| Formula | System | Method | Remark | Ga 1s binding energy shift in the initial-state approximation, relative to the Ga mean in the pristine film [eV] | Initial-state Ga 1s core-level binding energy shift relative to the same atom in the defect-free structure [eV] |
|---|---|---|---|---|---|
| amorphous In-Ga-Zn oxide (In:Ga:Zn = 1:3:2) | Ga atom (bonded to 4 O; 3.94 Å from the defect) at interstitial H (charge +1; as a hydroxyl; nearest metals Ga at 2.5 Å, Ga at 2.6 Å, In at 2.9 Å, In at 3.3 Å and Zn at 3.5 Å) | DFT-r2SCAN | not checked against measurements; a learned potential made the glass; without the cell's charged background, about 0.2 eV higher per unit of positive charge; with the core hole its sign may differ | -0.49 | -0.09 |